Simulation summary

Within vdW-DF2, the neutral titanium vacancy in trigonal TiPt2S2Se4 (space group P-3m1) (relative to the pure elements, supercell of 36 atoms) (remark: doubtful: it includes the strain energy of another functional's geometry) is found to have a formation energy of 5.9 eV. The (101) surface plane of tetragonal Ta5Nb4Ru (space group P4/mmm) (9.5 Å thick film) was studied in r²SCAN+SOC, where its work function equals 3.5 eV. Within HISS, the (11-20) surface plane of trigonal SrPtTeO6 (space group P312) (5.2 Å thick film) is found to have an electron affinity of 5.5 eV. A sheet of monoclinic ordered Sn0.5Ge0.5Sb2Te4 (space group Pm) (1 layer thick) was studied in r²SCAN+D3(BJ) (remark: doubtful), where its ionization energy equals 5.3 eV. Ge substituting for B in LiBC (space group P63/mmc) (1 in 18) was studied in PBEsol, where its substitution energy equals 4.0 eV. Within HSE06, the (100) surface plane of orthorhombic YNiGe2 (space group Cmcm) (8.1 Å thick film) (remark: doubtful: it includes the strain energy of another functional's geometry) is found to have a surface energy of 1.4 J/m². Within r²SCAN+D3(BJ)-ATM, a neutral H interstitial in Ca2RuZn3 (space group R-3m) (24-atom cell, from the pure elements) is found to have a formation energy of -0.3 eV. Within PBEsol, antimony at the titanium position in orthorhombic ZrTi2N4 (space group Cmcm) (with 12.5% antimony) is found to have a density of states within about 0.4 eV of the Fermi level of 0.079 states/eV per atom.